Relaxed structures from a DFT study of the aqueous cleavage of the Sn-O bond of Sn(CH3)2(OH)-OSn(OH)2CH3 (a cluster model of a tin-oxo resist) by F⁻; 3 further explicit waters

They can include metastable forms and fragments. Learned potentials proposed many of the starting structures.

The reactants' complex (3 C, 1 F, 18 H, 7 O and 2 Sn atoms, charge -1, singlet), relaxed in B3LYP-D4 in a continuum of water:
31
pbc="F F F"
C -2.299 2.072 -2.514
Sn -1.527 1.244 -0.718
O -2.746 -0.098 0.123
O -1.177 2.652 0.668
O 0.245 0.345 -0.923
Sn 0.749 -1.593 -0.589
C -0.771 -2.827 -1.445
C 2.838 -1.672 -1.005
O 0.654 -1.711 1.436
F -1.699 -0.966 2.345
O 2.045 0.416 2.426
O 2.209 1.891 0.033
O -0.576 1.296 3.017
H -3.245 2.581 -2.287
H -1.562 2.785 -2.909
H -2.463 1.253 -3.228
H -2.359 -0.446 0.978
H -0.946 2.22 1.528
H -0.809 -2.643 -2.528
H -1.731 -2.559 -0.983
H -0.534 -3.882 -1.248
H 3.006 -1.461 -2.071
H 3.337 -0.913 -0.387
H 3.221 -2.672 -0.756
H -0.256 -1.488 1.774
H 2.188 0.964 1.621
H 1.599 -0.402 2.081
H 1.803 2.752 0.214
H 1.469 1.346 -0.362
H -1.038 0.438 2.805
H 0.376 1.077 2.903

The products' complex (3 C, 1 F, 18 H, 7 O and 2 Sn atoms, charge -1, singlet), relaxed in B3LYP-D4 in a continuum of water:
31
pbc="F F F"
C 4.853 -0.268 0.969
Sn 2.753 -0.547 0.848
O 2.225 -2.44 1.276
O 1.743 0.607 2.129
O 2.022 -0.177 -0.98
Sn -1.616 1.029 -0.035
C -3.698 0.636 0.27
C -0.417 2.79 0.117
O -0.881 0.275 1.818
F -2.092 1.592 -2.123
O -0.461 -2.762 0.578
O -1.78 -0.493 -3.625
O -0.665 -0.573 -0.93
H 5.331 -0.881 0.193
H 5.188 -0.581 1.967
H 5.072 0.796 0.807
H 1.278 -2.598 1.045
H 0.753 0.474 2.018
H -3.87 0.321 1.308
H -4.278 1.545 0.052
H -4.002 -0.165 -0.42
H 0.549 2.585 -0.367
H -0.252 3.027 1.177
H -0.913 3.629 -0.388
H -1.105 -0.66 1.943
H -0.61 -3.54 0.021
H -0.577 -1.977 -0.028
H -1.985 0.354 -3.142
H -2.621 -0.972 -3.662
H 1.036 -0.31 -0.993
H -0.98 -0.716 -1.844

An intermediate (3 C, 1 F, 18 H, 7 O and 2 Sn atoms, charge -1, singlet), relaxed in B3LYP-D4 in a continuum of water:
31
pbc="F F F"
C 2.907 1.83 1.141
Sn 1.544 0.879 -0.2
O 1.746 -1.085 -0.71
O 2.454 1.298 -2.045
O 0.21 0.097 1.318
Sn -1.671 -1.18 1.148
C -1.102 -2.278 2.895
C -2.877 0.568 0.899
O -0.888 -1.903 -0.589
F -3.302 -2.459 0.741
O 1.104 -0.093 -3.975
O -0.113 1.838 -0.908
O -1.339 -0.034 -2.54
H 3.91 1.419 0.961
H 2.901 2.908 0.926
H 2.594 1.645 2.177
H 2.126 -1.162 -1.6
H 2.426 2.248 -2.237
H -0.559 -3.179 2.572
H -0.452 -1.664 3.533
H -2.005 -2.571 3.449
H -3 0.754 -0.177
H -2.386 1.43 1.373
H -3.86 0.398 1.359
H 0.711 -0.149 2.111
H 1.628 0.429 -3.315
H 0.216 -0.151 -3.557
H -0.767 1.942 -0.2
H 0.078 -1.708 -0.634
H -0.969 0.719 -2.019
H -1.264 -0.784 -1.895

The products' complex (3 C, 1 F, 18 H, 7 O and 2 Sn atoms, charge -1, singlet), relaxed in B3LYP-D4 in a continuum of water:
31
pbc="F F F"
C 4.261 -0.689 1.144
Sn 2.264 -0.296 0.481
O 1.165 -1.698 -0.537
O 1.26 1.445 0.902
O 2.856 0.547 -1.355
Sn -2.203 0.238 -1.163
C -4.135 0.674 -0.375
C -0.716 1.356 -2.207
O -1.38 1.188 0.912
F -2.89 -0.704 -2.897
O 1.273 -0.966 2.227
O -1.401 -1.204 2.304
O -1.562 -1.536 -0.415
H 4.952 -0.608 0.294
H 4.299 -1.699 1.575
H 4.521 0.05 1.915
H -0.575 -1.606 -0.487
H -0.385 1.314 0.884
H -4.248 0.129 0.572
H -4.214 1.755 -0.19
H -4.905 0.356 -1.09
H -0.037 0.637 -2.689
H -0.158 1.993 -1.51
H -1.209 1.969 -2.975
H -1.501 0.475 1.584
H 1.665 -1.802 2.521
H -0.405 -1.145 2.333
H 1.404 -1.661 -1.477
H -1.57 -1.468 1.365
H 2.095 0.851 -1.872
H 1.479 2.105 0.225

The reactants' complex (3 C, 1 F, 18 H, 7 O and 2 Sn atoms, charge -1, singlet), relaxed in B3LYP-D4 in a continuum of water:
31
pbc="F F F"
C -2.68 0.124 1.857
Sn -1.738 1.406 0.438
O -0.656 3.076 0.775
O -3.407 2.562 -0.014
O 0.183 0.32 0.783
Sn 0.762 -1.571 0.19
C 2.879 -1.699 -0.02
C -0.906 -2.573 -0.685
O 0.862 -0.33 -2.013
F 1.91 2.205 0.753
O -1.493 0.805 -1.498
O 0.66 -2.308 2.134
O 2.695 1.685 -1.627
H -2.312 0.387 2.858
H -3.769 0.253 1.802
H -2.397 -0.91 1.618
H 0.308 2.869 0.792
H -3.173 3.334 -0.552
H 3.26 -2.463 0.671
H 3.306 -0.718 0.233
H 3.134 -1.957 -1.057
H -1.82 -2.084 -0.319
H -0.857 -2.509 -1.78
H -0.891 -3.623 -0.361
H -0.009 0.149 -1.963
H -2.123 1.247 -2.087
H 0.942 0.98 0.784
H 1.546 0.381 -1.926
H -0.251 -2.285 2.465
H 3.595 1.334 -1.57
H 2.439 1.915 -0.683

A reactant or product on its own (3 C, 12 H, 4 O and 2 Sn atoms, singlet), relaxed in B3LYP-D4 in a continuum of water:
21
pbc="F F F"
C -0.303 2.762 0.24
Sn -0.181 1.113 -1.106
C -0.984 0.934 -3.074
O 1.833 0.722 -1.176
O -0.809 -0.524 -0.095
Sn 0.174 -1.406 1.383
C -0.379 -3.389 1.895
O -0.074 -0.21 2.993
O 2.107 -1.168 0.878
H 0.204 2.47 1.172
H 0.192 3.637 -0.204
H -1.36 2.987 0.442
H -2.081 0.984 -3.017
H -0.669 -0.034 -3.487
H -0.601 1.756 -3.695
H 2.083 0.279 -2.002
H 0.272 -3.721 2.714
H -1.43 -3.38 2.215
H -0.246 -4.025 1.01
H 0.105 0.718 2.768
H 2.148 -0.506 0.146

A reactant or product on its own (2 C, 1 F, 7 H, 1 O and 1 Sn atoms, singlet), relaxed in B3LYP-D4 in a continuum of water:
12
pbc="F F F"
C 1.879 0.053 0.619
Sn -0.142 0.267 -0.016
C -1.774 -1.096 -0.011
O -0.221 1.171 -1.825
F -0.817 1.804 1.109
H 1.887 -0.226 1.681
H 2.387 1.017 0.471
H 2.359 -0.729 0.014
H -1.958 -1.427 1.02
H -2.655 -0.572 -0.409
H -1.522 -1.955 -0.648
H 0.578 1.692 -2.004
